crystal, symmetry, functional, result, experiment
CsLiZnSe2, I-4m2, DFT-r2SCAN, crystallographic density Dx 4.635 g/cm³; nearest-neighbor distance averaged over all atoms 2.771 Å; cell parameter a 4.206 Å; unit cell dimension c 14.71 Å; average nearest-neighbor distance at the 4-coordinate Se site 2.527 Å, -
Sr2ZnCdO2Se2, Cm, DFT-r2SCAN, crystallographic density Dx 5.043 g/cm³; nearest-neighbor distance averaged over all atoms 2.252 Å; cell parameter a 13.99 Å; lattice constant b 4.098 Å; unit cell dimension c 6.242 Å; cell angle beta (conventional cell) 92.06 degrees, -
ordered Mg0.2Cd0.8O, I-4, DFT-r2SCAN, crystallographic density Dx 6.025 g/cm³; nearest-neighbor distance averaged over all atoms 2.082 Å; cell parameter a 7.829 Å; unit cell dimension c 4.982 Å; average nearest-neighbor distance at the 4-coordinate O site 2.152 Å, -
AgCs2AlF6, Fm-3m, DFT-HSE06, crystallographic density Dx 5.055 g/cm³; nearest-neighbor distance averaged over all atoms 2.164 Å; cell parameter a 8.777 Å; average nearest-neighbor distance at the 12-coordinate Cs site 3.124 Å, "a = 8.729 Å (cubic elpasolite, high-pressure form)"
Ba3MgGe2, Pn-3m, DFT-r2SCAN, crystallographic density Dx 4.112 g/cm³; nearest-neighbor distance averaged over all atoms 3.366 Å; cell parameter a 7.774 Å; mean bond length at the Mg site for 4-fold coordination 3.366 Å; mean bond length at the Ba site for 4-fold coordination 3.366 Å, -
LiLa2AuO2S2, P-4m2, DFT-r2SCAN, crystallographic density Dx 6.636 g/cm³; nearest-neighbor distance averaged over all atoms 2.467 Å; cell parameter a 4.055 Å; unit cell dimension c 8.793 Å; average nearest-neighbor distance at the 4-coordinate S site 2.560 Å, -
BeLiVO4, I-4, DFT-r2SCAN, crystallographic density Dx 2.823 g/cm³; nearest-neighbor distance averaged over all atoms 1.696 Å; cell parameter a 4.492 Å; unit cell dimension c 7.630 Å; average nearest-neighbor distance at the 4-coordinate Li site 2.035 Å, -
Cs2NaGaF6, Fm-3m, DFT-r2SCAN, crystallographic density Dx 4.805 g/cm³; nearest-neighbor distance averaged over all atoms 2.200 Å; cell parameter a 8.676 Å; average nearest-neighbor distance at the 6-coordinate Ga site 1.917 Å, -
Ag2SCl6, C2/m, DFT-r2SCAN, crystallographic density Dx 3.675 g/cm³; nearest-neighbor distance averaged over all atoms 2.385 Å; cell parameter a 11.22 Å; lattice constant b 6.850 Å; unit cell dimension c 6.353 Å; cell angle beta (conventional cell) 121.5 degrees, -
Al4InP4Sb, I-4, DFT-HSE06, crystallographic density Dx 3.382 g/cm³; nearest-neighbor distance averaged over all atoms 2.418 Å; cell parameter a 8.983 Å; unit cell dimension c 5.701 Å; mean bond length at the In site for 4-fold coordination 2.563 Å; mean bond length at the Al site for 4-fold coordination 2.443 Å, -
Si5C, I-4m2, DFT-r2SCAN, crystallographic density Dx 2.559 g/cm³; nearest-neighbor distance averaged over all atoms 2.168 Å; cell parameter a 3.581 Å; unit cell dimension c 15.43 Å; average nearest-neighbor distance at the 4-coordinate Si site 2.243 Å, -
Pb6SnSe7, R-3m, DFT-HSE06, crystallographic density Dx 7.811 g/cm³; nearest-neighbor distance averaged over all atoms 3.070 Å; cell parameter a 4.348 Å; unit cell dimension c 74.58 Å; average nearest-neighbor distance at the 6-coordinate Se site 3.075 Å, -